First-principles data

According to r²SCAN, La2C2N4IBr (Pm) has an ε<sub>∞</sub> (isotropic average) of 5.017 and an isotropically averaged refractive index n(λ → ∞) of 2.240.

At the DFT-LDA level, InGaP<sub>2</sub> (P3m1, #156) (at p = 1.5 GPa) shows an average volume per atom of 21.9 Å^3/atom.

According to SevenNet-l3i5 (machine-learned potential), Ca₂OBrI (No. 12) has a wavenumber of the lowest-lying optical phonon at the Brillouin zone centre (negative if imaginary) of 39.59 cm⁻¹.

At the SCAN level, YLaSi2 (Amm2) (on the lattice of CaLaSi2) shows a DOS within ~0.2 eV of E<sub>F</sub> of 0.652 states/eV per atom and a mean carrier speed at the Fermi energy of 3.323 10⁵ m/s.

At the HSE level, HfTe (Pnma, #62) shows a DOS within ~0.4 eV of E<sub>F</sub> of 0.284 states/eV per atom.

At the HSE06+D3(BJ) level, Mg<sub>2</sub>SCl<sub>2</sub> (P-3m1, #164) shows a wavenumber of the lowest-lying optical phonon at the Brillouin zone centre (negative if imaginary) of 104.8 cm⁻¹.

At the GGA-PBEsol level, Ba<sub>2</sub>SrMn<sub>2</sub>O<sub>8</sub> (R-3m, #166) (remark: doubtful) shows a directionally averaged hole effective mass (harmonic mean) of 5.002 m_0.

At the GGA-PBEsol level, V<sub>2</sub>Al<sub>5</sub>Zn (Cmmm, #65) shows a DOS within ~0.4 eV of E<sub>F</sub> of 0.469 states/eV per atom, a G<sub>H</sub> of 99.01 GPa, a Young's modulus (Voigt–Reuss–Hill average) of 236.1 GPa, a Γ-point frequency of the computational cell's topmost phonon branch of 425.0 cm⁻¹, a Hill-averaged Poisson ratio of 0.192 and a longitudinal wave velocity of the polycrystalline aggregate of 7.704 km/s.

At the GGA-PBEsol level, HfGaAl<sub>2</sub> (I4/mmm, #139) shows a product of resistivity and electron mean free path, averaged over directions of 15.11 10⁻¹⁶ Ω m², a ρλ perpendicular to the c-axis of 14.36 10⁻¹⁶ Ω m², a ρ<sub>0</sub> × λ (∥ c) of 16.86 10⁻¹⁶ Ω m², a Hill-averaged Poisson ratio of 0.202, a longitudinal wave velocity of the polycrystalline aggregate of 5.520 km/s and a polycrystalline shear wave velocity of 3.374 km/s.

At the GGA-PBEsol level, MgTlSb (P4/nmm, #129) shows a calculated band gap of 0.28 eV.

At the r²SCAN level, In<sub>5</sub>NP<sub>3</sub>As (Imm2, #44) (-1% axial strain in the [100] direction) shows an energy difference ΔE with respect to the unstrained lattice of 0.726 meV atom⁻¹ and an axial stress under uniaxial loading (tensile positive) of -0.979 GPa.

According to GGA-PBEsol, GaPOSeS<sub>2</sub> (P1, #1) has an average volume per atom of 21.4 Å^3/atom.